Calculated properties

| compound | symmetry | theory | remark | energy of the next band above the CBM at the same k-point, relative to the CBM [eV] | smallest vertical gap to the next band up among states near the conduction band edge [eV] |
|---|---|---|---|---|---|
| half-Heusler LiZnN | - | DFT-r2SCAN | or more | 5.00 | 5.00 |
| rock salt CuCl | - | r2SCAN+rVV10 | or more | 5.00 | 5.00 |
| Cd3SiO5 | P-43m | a calculation of effective masses (r2SCAN on HSE06's structure, without spin-orbit coupling) | or more | 5.00 | 5.00 |